Computed values

1. amorphous Si3N4 with 4.3 NH2 and 4.3 NH per nm², reaction N-H* + HfCl4 → N-HfCl3* + HCl at a full inhibitor layer of butanal (bound by butanal → C4H8O*; 0.9 per nm²), 1.16 nm² cell, gas at 10 Pa: transition-state theory on r2SCAN+rVV10 (remark: not checked against measurements; from a constrained structure, not a true saddle; its edge-sharing tetrahedra may be unusually reactive; one patch of a glass that a learned potential made; the slab has a lower form; with estimated vibrations) log10 of the site-normalized net reaction rate in s⁻¹ at 150 °C, with competing channels neglected 3.5, log10 of the site-normalized net reaction rate in s⁻¹ at 250 °C, with competing channels neglected 4.1, log10 of the site-normalized net reaction rate in s⁻¹ at 350 °C, with competing channels neglected 4.1
2. clean silicon (001) surface with a 2×1 reconstruction, reaction Si3H8(g) → Si2H5* + SiH3* (dissociative adsorption; the two halves go to facing atoms of two dimer rows) at whichever two nearby dimer atoms give the lowest path (bare Si and bare Si), periodic surface cell, 2.36 nm²: transition-state theory on HSE06-D3(BJ)//r2SCAN+rVV10 (remark: r2SCAN+rVV10 missed its lab check on barriers; a lower path may exist; a state with two lone dangling bonds may have a lower, spin-polarized form; its electronic state is in doubt) lg(r/s⁻¹) per free surface site, gas → TS, 1 Torr, 400 °C -1.1, lg(r/s⁻¹) per free surface site, gas → TS, 1 Torr, 600 °C -0.5, lg(r/s⁻¹) per free surface site, gas → TS, 1 Torr, 800 °C -0.1, lg(r/s⁻¹) per free surface site, gas → TS, 1 Torr, 1000 °C 0.3, log10 of the surface reaction rate constant in s⁻¹, starting from the adsorbed state, at 400 °C 3.4, log10 of the surface reaction rate constant in s⁻¹, starting from the adsorbed state, at 600 °C 5.6